AlSiP [P3m1] by MS2 => enthalpy of formation -0.46 eV atom⁻¹
Rb3SO4F [P-43m] by DFT-HSE06 => enthalpy of formation -2.15 eV atom⁻¹